DFT results

DFT-r2SCAN predicts that Ti2Co12P7 (P-6, No. 174) has a largest site-resolved magnetic moment of 1.22 μ_B, a saturation magnetic polarisation J_s of 0.37 T, an absolute spin polarisation at the Fermi level of 35 % and a lowest energy among non-FM spin configurations, referenced to FM of 72 meV per magnetic atom.
DFT-r2SCAN predicts that Fe2Pt3Al (Cmmm, No. 65) has a largest site-resolved magnetic moment of 3.23 μ_B, a saturation magnetic polarisation J_s of 0.00 T, an absolute spin polarisation at the Fermi level of 0.00 % and a lowest energy among non-FM spin configurations, referenced to FM of -8 meV per magnetic atom.
r2SCANh gives Y6BiS3 (P2_1/m, No. 11) (remark: the magnetic order is undecided) a largest site-resolved magnetic moment of 0.15 μ_B and a saturation magnetic polarisation J_s of 0.06 T.
DFT-r2SCAN gives Nd3CuGe2 (Pnma, No. 62) (remark: 4f moments left out) a largest site-resolved magnetic moment of 0.21 μ_B, a saturation magnetic polarisation J_s of 0.14 T, an absolute spin polarisation at the Fermi level of 36 % and a lowest energy among non-FM spin configurations, referenced to FM of 10 meV per magnetic atom.
DFT-r2SCAN gives Cu24RhTi3Mo4Se32 (I-42m, No. 121) (remark: the magnetic order is undecided) a largest site-resolved magnetic moment of 0.25 μ_B, a saturation magnetic polarisation J_s of 0.01 T, an absolute spin polarisation at the Fermi level of 85 % and a lowest energy among non-FM spin configurations, referenced to FM of 1 meV per magnetic atom.
r2SCAN+U predicts that NaCrF4 (P21/c) has a largest site-resolved magnetic moment of 2.35 μ_B, a saturation magnetic polarisation J_s of 0.00 T and a lowest energy among non-FM spin configurations, referenced to FM of -3 meV per magnetic atom.
r2SCAN+rVV10 predicts that Ag8Hg16PdIn7Se32 (P1) has a largest site-resolved magnetic moment of 0.75 μ_B, a saturation magnetic polarisation J_s of 0.00 T, an absolute spin polarisation at the Fermi level of 0.00 % and a lowest energy among non-FM spin configurations, referenced to FM of -25 meV per magnetic atom.
DFT-r2SCAN predicts that Hf15TcO32 (P1) (remark: the magnetic order is undecided) has a largest site-resolved magnetic moment of 1.67 μ_B, a saturation magnetic polarisation J_s of 0.06 T and a lowest energy among non-FM spin configurations, referenced to FM of 0.0 meV per magnetic atom.
DFT-PBEsol gives Sc4V23FeGe24 (C2, No. 5) a largest site-resolved magnetic moment of 1.81 μ_B, a saturation magnetic polarisation J_s of 0.04 T, an absolute spin polarisation at the Fermi level of 15 % and a lowest energy among non-FM spin configurations, referenced to FM of 8 meV per magnetic atom.
DFT-r2SCAN gives Gd3TaO7 (Cmcm, No. 63) (remark: the magnetic order is undecided) a largest site-resolved magnetic moment of 6.88 μ_B, a saturation magnetic polarisation J_s of 0.55 T and a lowest energy among non-FM spin configurations, referenced to FM of -3 meV per magnetic atom.
r2SCAN+rVV10 predicts that Ag16Cd7Ge8IrTe8Se24 (P1) (remark: the magnetic order is undecided) has a largest site-resolved magnetic moment of 0.39 μ_B, a saturation magnetic polarisation J_s of 0.00 T and a lowest energy among non-FM spin configurations, referenced to FM of -4 meV per magnetic atom.
DFT-r2SCAN gives MoSi31 (Cm, No. 8) (remark: the magnetic order is undecided) a largest site-resolved magnetic moment of 1.25 μ_B, a saturation magnetic polarisation J_s of 0.04 T and a lowest energy among non-FM spin configurations, referenced to FM of -2 meV per magnetic atom.